First-principles data

At the r2SCAN+D3(BJ) level, AlSe [R3m, no. 160] shows a theoretical energy band gap of 1.51 eV.